DFT results

| Crystal | Space group | Case | Method | Remark | Result |
|---|---|---|---|---|---|
| Nb3C2As | P63/mmc | (0001) surface | DFT-r2SCAN | - | r2SCAN-calculated energy of nondissociative adsorption of H₂O -1.44 eV |
| TlRaBiTeO₆ | F4̄3m | - | r2SCAN+rVV10 | - | total magnetic moment per atom 0.00 μ_B/atom |
| CdTeI6 | R-3 | - | r2SCAN+rVV10 | - | total magnetic moment per atom 0.00 μ_B/atom |
| AgC2O2 | P21/c | - | r2SCAN+rVV10 | - | total magnetic moment per atom 0.00 μ_B/atom |
| Zn₄Be₃H₄Te₅ | P1 | - | r2SCANh | - | total magnetic moment per atom 0.00 μ_B/atom |
| GaNb₄S₉ | P3m1 | - | r2SCAN+rVV10 | - | formation energy -0.99 eV atom⁻¹ |
| La₄In₂Se₇ | P2₁/m | - | r2SCAN+rVV10 | - | ρ 5.40 g/cc; energy relative to competing phases 135 meV atom⁻¹; E_coh per atom 4.93 eV atom⁻¹ |
| V₂SiTe₄ | P1̄ | - | r2SCAN+rVV10 | - | maximum local magnetic moment 1.25 μB; magnetization 0.00 T; energy by which FM order is favored over the best competing order -83 meV per magnetic atom |
| Ba3IrO6 | P21/c | - | DFT-r2SCAN | - | shear modulus 37 GPa; Young modulus 98 GPa |
| RhNbO₄ | I4₁md | (100) surface plane | DFT-r2SCAN | - | r2SCAN-calculated energy of nondissociative adsorption of H₂ -0.87 eV |
| PrAlO₃ | R3̄c | - | DFT-r2SCAN | - | formation energy -3.58 eV atom⁻¹ |
| A15 Mo₃Ge | - | (221) surface plane | DFT-r2SCAN | - | work function φ 4.17 eV |
| Ag₇PSe₆ argyrodite | - | - | DFT-r2SCAN | - | computed energy gap 0.84 eV |
| I-Cu₂MoS₄ | - | - | r2SCAN+rVV10 | - | average volume per atom 20.8 Å3/atom |
| Ba2CuO3 | Immm | - | r2SCAN+rVV10 | - | maximum local magnetic moment 0.41 μB; magnetization 0.00 T; energy by which FM order is favored over the best competing order -51 meV per magnetic atom |
| TlDy₁₅O₂₃(O₂) | P1 | - | DFT-r2SCAN | - | formation energy -3.60 eV atom⁻¹ |
| ZrFe₃ | R3̄m | (112̄6) surface plane | DFT-r2SCAN | - | work function φ 3.96 eV |
| Ca₆Dy₄As₆S₃ | C2/m | (151) surface plane | DFT-r2SCAN | 4f levels left out | VBM depth below vacuum 3.84 eV |
| Pt₃Te | I4/mmm | - | r2SCAN+D4 | - | computed energy gap 0.00 eV |
| Cs₅HI₄ | P4/m | - | r2SCAN+rVV10 | - | formation energy -1.46 eV atom⁻¹ |
| CsSrTaO4 | Pnma | - | DFT-HSE06 | - | computed energy gap 5.38 eV |
| Sn₂(OH)Cl₂F₃ | P1 | - | r2SCAN+rVV10 | - | average volume per atom 17.1 Å3/atom |
| RbKSn2O3 | P213 | - | r2SCAN+rVV10 | - | shear modulus 18 GPa; Young modulus 46 GPa |
| Mg₂PtO₄ | I4̄2d | ion: Mn2+ | r2SCAN+U, scaled to measurement | - | Eem(Mn²⁺) from r²SCAN+U 2.25 eV |